DFT results

With r2SCAN meta-GGA, we obtain for interstitial O at the (112)[1-10] symmetric tilt grain boundary in θ-CuAl2 (1.21 solute atoms per nm²) (remark: not checked against measurements; may include another fault beside the boundary; a lower structure may exist) an E_seg (best site, relative to the matching site in bulk CuAl2, negative if bound) of -0.20 eV.